First-principles data

compound  system  method  remark  result
a-In–Ga–Zn–O with cation ratio In:Ga:Zn = 2:3:1  In atom (neighbours O at 2.07, 2.09, 2.19, 2.20 and 2.21 Å; nearest metal Ga at 3.22 Å; 1.98 Å from the defect) at an O vacancy (charge +2; the missing O was bonded to 1 In and 2 Ga; nearest metals Ga at 2.0 Å, In at 2.0 Å, Ga at 3.0 Å, Ga at 3.1 Å and Ga at 3.5 Å)  HSE06 on r2SCAN geometries  such values missed their lab check, which had only other elements; a learned potential made the glass  QCC C_Q for In-115 190 MHz; quadrupole asymmetry parameter η 0.75
In-Zn-O in the amorphous phase (In:Zn at. ratio 2:1)  In atom (bonded to 6 O; 3.96 Å from the defect) at an O vacancy holding one H (charge -1; as H on metal; the missing O was bonded to 2 In and 2 Zn; nearest metals Zn at 2.1 Å, Zn at 2.2 Å, In at 2.5 Å, In at 2.5 Å and In at 3.2 Å)  HSE06 on r2SCAN geometries  such values missed their lab check, which had only other elements; a learned potential made the glass; the structure isn't a minimum in HSE06; it may ionize in a larger cell; metals trap two of the electrons, and in HSE06 such forms are almost never as stable as charge +1; includes a lasting rearrangement of the glass  QCC C_Q for In-115 224 MHz
In-Zn-O in the amorphous phase (In:Zn at. ratio 5:1)  In atom (bonded to 4 O; 3.24 Å from the defect) at an O vacancy (charge +2; the missing O was bonded to 3 In; nearest metals In at 2.3 Å, In at 2.5 Å, In at 2.8 Å, In at 3.2 Å and In at 3.2 Å)  LAK on r2SCAN geometries  such values missed their lab check, which had only other elements; a learned potential made the glass  QCC C_Q for In-115 256 MHz
a-In₂O₃  In atom (bonded to 4 O at 2.00 to 2.12 Å), defect-free, melt-quenched sample 7  r²SCAN  such values missed their lab check, which had only other elements; a learned potential made the glass  QCC C_Q for In-115 -201 MHz; quadrupole asymmetry parameter η 0.16
a-In–Ga–Zn–O with cation ratio In:Ga:Zn = 3:1:1  In atom (bonded to 5 O; 3.51 Å from the defect) at an O vacancy (charge +2; the missing O was bonded to 2 In and 1 Ga; nearest metals Ga at 2.1 Å, In at 2.2 Å, In at 2.3 Å, In at 3.2 Å and Zn at 3.3 Å)  HSE06 on r2SCAN geometries  such values missed their lab check, which had only other elements; a learned potential made the glass; includes a lasting rearrangement of the glass  QCC C_Q for In-115 -271 MHz
a-In–Ga–Zn–O with cation ratio In:Ga:Zn = 3:2:1  In atom (bonded to 6 O; 2.76 Å from the defect) at interstitial H (charge -1; as a hydroxyl; nearest metals Ga at 2.4 Å, In at 2.8 Å, Zn at 2.9 Å, Zn at 3.0 Å and Ga at 3.6 Å)  LAK on r2SCAN geometries  such values missed their lab check, which had only other elements; a learned potential made the glass; it may ionize in a larger cell; metals trap two of the electrons, and in HSE06 such forms are almost never as stable as charge +1; includes a lasting rearrangement of the glass  QCC C_Q for In-115 -231 MHz
a-In–Ga–Zn–O with cation ratio In:Ga:Zn = 2:1:3  In atom (neighbours O at 2.09, 2.12, 2.17 and 2.19 Å; H at 1.80 Å; nearest metal In at 3.29 Å; 1.8 Å from the defect) at an O vacancy holding one H (charge -1; as H on metal; the missing O was bonded to 3 In and 1 Zn; nearest metals In at 2.0 Å, Zn at 2.4 Å, In at 2.4 Å, In at 2.5 Å and Zn at 2.9 Å)  r²SCAN  such values missed their lab check, which had only other elements; a learned potential made the glass; metals trap two of the electrons, and in HSE06 such forms are almost never as stable as charge +1; includes a lasting rearrangement of the glass  QCC C_Q for In-115 -324 MHz; quadrupole asymmetry parameter η 0.63
In-Ga-O in the amorphous phase (In:Ga at. ratio 1:2)  In atom (bonded to 6 O; to 5 O without the defect; 3.98 Å from the defect) at an O vacancy (charge +2; the missing O was bonded to 1 In and 2 Ga; nearest metals In at 2.1 Å, Ga at 2.2 Å, Ga at 2.4 Å, Ga at 3.0 Å and Ga at 3.7 Å)  r²SCAN  such values missed their lab check, which had only other elements; a learned potential made the glass; includes a lasting rearrangement of the glass  QCC C_Q for In-115 -200 MHz; quadrupole asymmetry parameter η 0.72
amorphous In-Ga oxide (In:Ga = 3:1)  In atom (bonded to 4 O; 3.60 Å from the defect) at an O vacancy holding one H (charge -1; as H on metal; the missing O was bonded to 3 In and 1 Ga; nearest metals In at 2.1 Å, In at 2.2 Å, Ga at 2.5 Å, In at 2.7 Å and In at 3.6 Å)  HSE06 on r2SCAN geometries  such values missed their lab check, which had only other elements; a learned potential made the glass; it may ionize in a larger cell; metals trap two of the electrons, and in HSE06 such forms are almost never as stable as charge +1  QCC C_Q for In-115 241 MHz
a-In–Ga–Zn–O with cation ratio In:Ga:Zn = 1:2:1  In atom (neighbours O at 2.06, 2.08, 2.10 and 2.10 Å; nearest metal Ga at 3.19 Å; 3.4 Å from the defect) at interstitial H (charge +1; as a hydroxyl; nearest metals Ga at 2.4 Å, Zn at 2.6 Å, Ga at 2.7 Å, Ga at 3.3 Å and In at 3.4 Å)  LAK on r2SCAN geometries  such values missed their lab check, which had only other elements; a learned potential made the glass  QCC C_Q for In-115 183 MHz; quadrupole asymmetry parameter η 0.83
amorphous In-Ga-Zn oxide (In:Ga:Zn = 10:1:1)  In atom (bonded to 6 O; 3.84 Å from the defect) at an O vacancy with one H 3.1 Å away (charge -1; as H on metal; the missing O was bonded to 4 In; the metals nearest to the vacant site are In at 1.7 Å, In at 1.9 Å, In at 2.2 Å, In at 3.1 Å and In at 3.7 Å)  LAK on r2SCAN geometries  such values missed their lab check, which had only other elements; a learned potential made the glass; it may ionize in a larger cell; metals trap two of the electrons, and in HSE06 such forms are almost never as stable as charge +1  QCC C_Q for In-115 -136 MHz
In-Zn-O in the amorphous phase (In:Zn at. ratio 1:3)  In atom (bonded to 5 O and 1 H; to 6 O without the defect; 2.34 Å from the defect) at an O vacancy holding one H (charge +1; as H on metal; the missing O was bonded to 1 In and 3 Zn; nearest metals Zn at 1.8 Å, Zn at 2.0 Å, In at 2.4 Å, Zn at 2.5 Å and Zn at 3.0 Å)  r²SCAN  such values missed their lab check, which had only other elements; a learned potential made the glass  QCC C_Q for In-115 182 MHz; quadrupole asymmetry parameter η 0.70